DFT results

compound; space group; system; functional; remark; result
B2 RhIn; -; -; LDA; without LO-TO splitting; maximum zone-center phonon frequency (no LO-TO splitting) 184 cm⁻¹
rhombohedral SnSiGe2; R3m, rhombohedral; -; HSE12; doubtful; calculated VBM–CBM gap 0.46 eV
tetragonal ZrWMo; I4mm, tetragonal; -; HSE; doubtful: it includes the strain energy of another functional's geometry; formation enthalpy 0.02 eV/atom
rhombohedral RbRhO2; R-3m, rhombohedral; -; GGA-PBEsol; doubtful; average electron effective mass 1.64 m0
monoclinic Mn4S3Te; Cm, monoclinic; -; HSE12s; not the ground state; magnetic moment 2.50 Bohr magnetons per atom
rhombohedral Pb3ZnS2Se2; R3m, rhombohedral; -; HISS; -; average electron effective mass 0.31 m0
tetragonal Ga3BP4; P-4m2, tetragonal; -; r²SCAN; without LO-TO splitting; maximum zone-center phonon frequency (no LO-TO splitting) 645 cm⁻¹
monoclinic Si3GeC6; Cm, monoclinic; -; HSE; -; max. Γ phonon freq. (computed cell) 997.9 cm⁻¹
tetragonal Hf3SnO8; I-42m, tetragonal; +1.2% biaxial strain in the (001) plane; optB88-vdW; -; calculated VBM–CBM gap 3.69 eV
cubic YNbAl4; F-43m, cubic; -; MACE-MPA-0 (machine-learned potential); without LO-TO splitting; maximum zone-center phonon frequency (no LO-TO splitting) 427 cm⁻¹
tetragonal CaPtAu2; P4/mmm, tetragonal; -; GGA-PBEsol; -; "lowest Γ-point phonon frequency excluding acoustic modes (imaginary reported as negative) 98.23 cm⁻¹; phonon-limited basal-plane resistivity at 300 K 5.730 μΩ-cm; c-axis resistivity due to electron-phonon scattering at 300 K 9.699 μΩ-cm; electron-phonon coupling parameter 0.115; electronic MFP λ_e (T = 300 K) 47.34 nm"
cubic beryllium peroxide; Pa-3, cubic; -; r²SCAN; -; formation enthalpy -1.51 eV/atom
orthorhombic PtRh3; Pmm2, orthorhombic; on the lattice of PtAu3; r²SCAN+SOC; -; "density of states within about 0.2 eV of the Fermi energy 2.229 states/eV per atom; avg. Fermi velocity v_F 2.437 10⁵ m/s"
ZrS2; R-3m; -1% biaxial strain in the (0001) plane; HSE06+D3(BJ); -; calculated E_g (direct) 2.487 eV
monoclinic La6As2SbBi3; C2/m, monoclinic; at 6 GPa; PET-MAD-S 1.6 (machine-learned potential); -; V/N 30.5 A^3/atom
monoclinic NbV2Al3; C2/m, monoclinic; -; HSE; -; formation enthalpy -0.34 eV/atom
monoclinic Ta6O; C2/m, monoclinic; at 15 GPa; r²SCAN; -; "unit-cell edge length a 4.788 Å; unit-cell parameter b 9.440 Å; cell length c 4.782 Å; calculated density 17.02 g/cm3; mean NN distance 2.135 Å; distance from oxygen to the closest atom in its first coordination shell 2.029 Å"
TaSnSe2; P-6m2; -2.25% uniaxial strain along [1-100], other dimensions held; HSE; without LO-TO splitting; maximum zone-center phonon frequency (no LO-TO splitting) 295 cm⁻¹
tetragonal Ta2TiAlN2; P4/nmm, tetragonal; -; PET-MAD-S 1.6 (machine-learned potential); without LO-TO splitting; maximum zone-center phonon frequency (no LO-TO splitting) 621 cm⁻¹
orthorhombic Ga4AlAs2Bi3; Imm2, orthorhombic; on the lattice of Ga4AlAs2Sb3; TASK; -; density of states within about 0.2 eV of the Fermi energy 0.007 states/eV per atom
In3Ga3P5Bi; Cm; -; PET-OMAD-S+D3(BJ) (machine-learned potential); -; formation enthalpy -0.14 eV/atom
tetragonal SrRhSi3; I4mm, tetragonal; -; PET-OMAD-S (machine-learned potential); -; formation enthalpy -0.68 eV/atom
cubic NbRuBi; F-43m, cubic; -; AK13; -; average electron effective mass 0.32 m0
tetragonal Mg2ZnO3; P4/nmm, tetragonal; -; PET-OMat-S (machine-learned potential); -; V/N 9.8 A^3/atom